DFT results

With r2SCAN+U, we obtain for 6H hexagonal perovskite Ba3Cr2MoO9 a B0 of 140 GPa. Calculations on hexagonal La3IrBe3B2 (P-62m, #189) with r2SCAN yield a B0 of 89 GPa. Calculations on tetragonal MnTiO4 (I41md, #109) with r2SCAN+U yield a B0 of 236 GPa. With r2SCAN, we obtain for SrBi2SnS5 (P3m1) a B0 of 28 GPa. Calculations on Al3Ti8O16 (P-4m2) with r2SCAN yield a B0 of 175 GPa. With r2SCAN, we obtain for orthorhombic Fe2Co (Cmcm, #63) a B0 of 194 GPa. Calculations on orthorhombic Sr3Cu4O8 (Ibam, #72) with r2SCAN+U yield a B0 of 96 GPa. With PBEsol, we obtain for tetragonal BeGa2O4 (I-42d, #122) a B0 of 129 GPa.